First-principles data

InGaZnO₄ (amorphous, quench rate = 270 K/ps), O atom (bonded to 2 In and 1 Zn; to 2 In and 2 Zn without the defect; 2.93 Å from the defect) at an O vacancy holding one H (charge -1; as H on metal; the missing O was bonded to 2 In and 1 Zn; nearest metals In at 1.9 Å, In at 2.0 Å, In at 2.6 Å, Ga at 3.2 Å and Ga at 3.3 Å) by HSE06 on r2SCAN geometries (remark: such values missed their lab check; a learned potential made the glass; metals trap two of the electrons, and in HSE06 such forms are almost never as stable as charge +1; includes a lasting rearrangement of the glass) => C_Q (e²qQ/h) of ¹⁷O 4.82 MHz